Formula	Space group	System	Functional	Remark	Result	lab value
CaZrTa2O8	#5	-	DFT (PBE)	doubtful: it includes the strain energy of another functional's geometry	enthalpy of formation -3.13 eV/atom	-
Sb16Te3	#166	-	DFT-LDA	-	N(E) within ~0.4 eV of EF 0.213 states/eV per atom	-
HgSnCO	#160	-	DFT (PBE)	-	enthalpy of formation 0.13 eV/atom	-
Fe3C	#62	-0.75% biaxial strain in the (100) plane	DFT-LDA	-	magnetization M 1.34 μB per atom	unstrained Fe3C (cementite, Pnma): saturation moment per atom = 1.2 μB (291 K, average per Fe atom at 18 C)
RuO4	#15	+1.5% biaxial strain in the (100) plane, other dimensions held	DFT-LDA	-	strain energy per atom 1.093 meV/atom; half-trace of the in-plane stress tensor (compression negative) 0.854 GPa	-
MnFeCo2	#123	-	DFT (PBEsol)	-	magnetization M 2.23 μB per atom	-
MgBi	#187	-2% biaxial strain in the (0001) plane	DFT (PBE)	-	N(E) within ~0.2 eV of EF 0.513 states/eV per atom; mean Fermi velocity ⟨vF⟩ 10.68 10⁵ m/s	-
A15-type V3Ge	-	-	DFT-LDA	doubtful: it includes the strain energy of another functional's geometry	enthalpy of formation -0.35 eV/atom	formation enthalpy = -141.2 kJ/mol (cubic, 298 K)